Crystal; Space group; Case; Theory; Remark; Result; lab value
KBr (potassium bromide); F-43m, #216; -; WC; doubtful: it includes the strain energy of another functional's geometry; energy relative to the rocksalt structure 116.0 meV/atom; -
Zr₂Ti₃N₅ (zirconium titanium nitride); R-3m, #166; sheared by +3% between the [0001] and [1-100] axes; DFT (LDA); -; "mean distance to the nearest neighbour 2.109 Å; shortest distance from Ti to its first shell of neighbours 2.086 Å; longest distance from Ti to its first shell of neighbours 2.136 Å"; -
Ba₂SrSn₃O₉ (barium strontium tin oxide); Cmmm, #65; -; DFT-PBEsol; -; volume 14 Å³/atom; -
BaNbS₃ (barium niobium sulfide); P6₃/mmc, #194; -; PET-OMAD-S (machine-learned potential); -; energy of formation -1.5 eV/atom; -
MoTe₂ (molybdenum telluride); -; sheet; DFT-PBEsol; without LO-TO splitting; top optical phonon 296 cm-1; -
Ni2NH; P-4m2; -; DFT (LDA); without LO-TO splitting; top optical phonon 1510 cm-1; -
BiSbSeTe₂; R3m, #160; -; PBE+D3(BJ); doubtful: the gap is so narrow that the bands may be crossed or inverted; theoretical band gap 0.1 eV; -
Sb₂Te₃; R-3m, #166; at p = 4 GPa; PBE0; -; theoretical band gap 0.0 eV; Sb2Te3 (tetradymite, R-3m) at ambient pressure: band gap = 0.3 eV (298 K)
GaSb (gallium antimonide); -; [001] axis strained uniaxially by -0.8%; PET-OMat-S (machine-learned potential); -; lowest optical phonon at the zone centre (negative if imaginary) 211.4 cm⁻¹; -
TlScS₂ (thallium scandium sulfide); P6₃/mmc, #194; -1% equibiaxial strain in (0001); GW (G₀W₀@PBEsol); -; theoretical smallest direct gap 2.894 eV; -
MoCr3O8; P2/m; -0.8% uniaxial strain along [001]; DFT-PBEsol; -; "density of states within about 0.4 eV of the Fermi level 0.356 states/eV per atom; spin polarisation near the Fermi level 56.04 %; largest spin moment on one atom 2.302 μB; energy relative to the unstrained cell 0.361 meV/atom; uniaxial stress, positive in tension -1.263 GPa"; -
WGe₂SiO₈; Immm, #71; -2.4% equibiaxial strain in (001); DFT-PBE; -; "longest distance from O to its first shell of neighbours 1.998 Å; strain normal to the (001) plane 0.814 %"; -
Ga₄TeSeS₂; Fmm2, #42; -; DFT-r2SCAN; -; "density 4.632 g/cm³; mean distance to the nearest neighbour 2.531 Å; lattice constant a 6.249 Å; lattice constant b 10.94 Å; lattice constant c 11.53 Å; mean distance from the Ga site to its first shell of neighbours 3.029 Å"; -
TaNbAsP; Imm2, #44; at p = 2.5 GPa; DFT (LDA); -; density of states within about 0.2 eV of the Fermi level 0.158 states/eV per atom; -
NbCo intermetallic; Pm-3m, #221; -; MACE-MPA-0 (machine-learned potential); -; volume 15 Å³/atom; -
InGa₃O₆ (indium gallium oxide); Cm, #8; -2.4% equibiaxial strain in (100); DFT-r2SCAN; -; theoretical band gap 2.4 eV; (In0.25Ga0.75)2O3 (alloy): band gap = 4.55 eV (film)